Simulation summary

We ran HSE06 on r2SCAN geometries on an O atom (bonded to 3 In; 3.59 Å from the defect) at an O vacancy holding two H (charge +2; as one H on metal and a hydroxyl; the missing O was bonded to 1 In, 2 Ga and 1 Zn; nearest metals Ga at 1.7 Å, Zn at 2.0 Å, In at 2.2 Å, Ga at 2.9 Å and In at 3.8 Å) in amorphous In-Ga-Zn oxide (In:Ga:Zn = 2:1:1) (remark: such values missed their lab check; a learned potential made the glass) and found that its ¹⁷O quadrupolar coupling constant C_Q is 5.80 MHz.
When an O atom (bonded to 3 In at 2.07 to 2.08 Å) in amorphous In-Zn mixed oxide with a molar In-to-Zn ratio of 2:1 (defect-free, quenched sample 5) is calculated with LAK on r2SCAN geometries (remark: such values missed their lab check; a learned potential made the glass), the ¹⁷O quadrupolar coupling constant C_Q is 3.28 MHz.
When an O atom (bonded to 1 In and 2 Ga; 3.29 Å from the defect) at interstitial H (charge -1; as H on metal; nearest metals Ga at 1.7 Å, In at 2.1 Å, Ga at 2.5 Å, Ga at 3.1 Å and Ga at 3.4 Å) in amorphous In-Ga oxide (In:Ga = 1:2) is calculated with HSE06 on r2SCAN geometries (remark: such values missed their lab check; a learned potential made the glass; usually not the lowest form at this charge), the ¹⁷O quadrupolar coupling constant C_Q is 3.10 MHz.
We ran HSE06 on r2SCAN geometries on an O atom (bonded to 3 Ga; 2.64 Å from the defect) at an O vacancy with one H 3.0 Å away (charge -1; as H on metal; the missing O was bonded to 3 Ga; the metals nearest to the vacant site are Ga at 1.0 Å, Ga at 1.8 Å, Ga at 2.5 Å, Ga at 3.0 Å and Ga at 3.2 Å) in amorphous Ga2O3 (remark: such values missed their lab check; a learned potential made the glass; metals trap two of the electrons; includes a lasting rearrangement of the glass) and found that its ¹⁷O quadrupolar coupling constant C_Q is 6.74 MHz.
When an O atom (bonded to 3 In; 3.45 Å from the defect) at an O vacancy holding two H (charge +2; as one H on metal and a hydroxyl; the missing O was bonded to 3 In; nearest metals In at 2.2 Å, In at 2.3 Å, In at 2.4 Å, In at 3.2 Å and In at 3.2 Å) in In2O3 in the amorphous state is calculated with r2SCAN (remark: such values missed their lab check; a learned potential made the glass), the ¹⁷O quadrupolar coupling constant C_Q is 6.13 MHz and the EFG tensor asymmetry is 0.11.
We ran HSE06 on r2SCAN geometries on an O atom (bonded to 2 In and 1 Ga; 3.57 Å from the defect) at an O vacancy (charge +2; the missing O was bonded to 4 In; nearest metals In at 2.2 Å, In at 2.4 Å, In at 2.6 Å, In at 2.7 Å and In at 3.5 Å) in amorphous In-Ga oxide (In:Ga = 2:1) (remark: such values missed their lab check; a learned potential made the glass) and found that its ¹⁷O quadrupolar coupling constant C_Q is 5.82 MHz.
When an O atom (bonded to 3 In and 1 Zn; 2.93 Å from the defect) at an O vacancy (charge +2; the missing O was bonded to 2 In and 2 Zn; nearest metals Zn at 2.1 Å, In at 2.3 Å, Zn at 2.5 Å, In at 3.0 Å and In at 3.6 Å) in amorphous In-Zn mixed oxide with a molar In-to-Zn ratio of 1:1 is calculated with LAK on r2SCAN geometries (remark: such values missed their lab check; a learned potential made the glass; includes a lasting rearrangement of the glass), the ¹⁷O quadrupolar coupling constant C_Q is -3.10 MHz.
We ran r2SCAN on an O atom (bonded to 2 In and 1 Ga; 3.10 Å from the defect) at an O vacancy with one H 2.4 Å away (charge -1; as H on metal; the missing O was bonded to 1 Ga and 2 Zn; the metals nearest to the vacant site are Zn at 1.5 Å, Ga at 1.6 Å, Zn at 1.6 Å, Zn at 3.5 Å and Ga at 3.6 Å) in low-density amorphous InGaZnO4 (5.24 g/cm³) (remark: such values missed their lab check; a learned potential made the glass; metals trap two of the electrons, and in HSE06 such forms are almost never as stable as charge +1) and found that its ¹⁷O quadrupolar coupling constant C_Q is 4.70 MHz and its EFG tensor asymmetry is 0.36.